diamond (carbon), Tc at a substitutional site (TcC), charge state 0, S = 1/2, approximately D2d symmetry / HSE / integrated spin density summed over all C sites 0.22 electrons / integrated spin density summed over all Tc sites 0.78 electrons
4H-silicon carbide, F–Si complex (FC–SiC), 4H polytype, charge state 0, S = 1/2, both on quasi-cubic C sites, approximately C1 symmetry / r2SCAN on HSE06 geometries / integrated spin density summed over all C sites 0.26 electrons / integrated spin density summed over all F sites 0.06 electrons / integrated spin density summed over all Si sites 0.68 electrons